Simulation summary

O-site vacancy in a low-density amorphous InGaZnO4 model (4.75 g/cm³) (168-atom sample no. 2) was studied in HSE06 (relaxed in HSE06) + transition-state theory with r2SCAN prefactors (remark: a learned potential made the glass; not checked against measurements; the highest saddle's energy is only estimated), where its Ea of defect diffusion in charge state +2, 100–400 °C equals 1.75 eV and its log10 of the Arrhenius prefactor of the diffusivity in cm²/s for charge +2 between 100 and 400 °C equals -0.8.